DFT results

According to r²SCAN, orthorhombic BaAg₂Au₃ (Cmcm, No. 63) has a barium 5p occupation number per atom of 6.0, a band center ε_5p − EF of occupied Ba states of -14.04 eV, a silver 4d occupation number per atom of 9.9, a band center ε_4d − EF of occupied Ag states of -4.68 eV, a gold 5d occupation number per atom of 9.8 and a band center ε_5d − EF of occupied Au states of -4.26 eV. At the r²SCAN level, monoclinic Mg₅Ag (Cm, No. 8) shows a silver 4d occupation number per atom of 9.9 and a band center ε_4d − EF of occupied Ag states of -5.31 eV. At the r²SCAN level, cubic CaB₁₂ (Fm3̄m, No. 225) shows a boron 2p occupation number per atom of 2.4 and a band center ε_2p − EF of occupied B states of -4.34 eV. At the r²SCAN level, tetragonal La₂Pd₅Cu₂ (P4/mmm, No. 123) shows a lanthanum 5d occupation number per atom of 2.1, a band center ε_5d − EF of occupied La states of -3.09 eV, a lanthanum 4f occupation number per atom of 0.2, a band center ε_4f − EF of occupied La states of -2.53 eV, a palladium 4d occupation number per atom of 9.3 and a band center ε_4d − EF of occupied Pd states of -3.06 eV.